DFT results

- AgNaClBr (space group R3m): r2SCAN meta-GGA volume 24 Å³ per atom
- PtReSb (space group F-43m): DFT-LDA (remark: doubtful) energy of formation 0.9 eV per atom
- Ni₈Co₃FeO₁₆ (space group R3m): PBE+U lattice constant a 5.863 Å, lattice constant c 28.71 Å
- SnZrBa₂O₆ (space group P4/mmm), at 12 GPa: DFT (PBE) (remark: without LO-TO splitting) top optical phonon 799 cm⁻¹